silver copper scandium selenide AgCuSc2Se4 [I-42m, tetragonal], -0.75% uniaxial strain along [001]
functional: HSE
computed smallest direct gap: 2.359 eV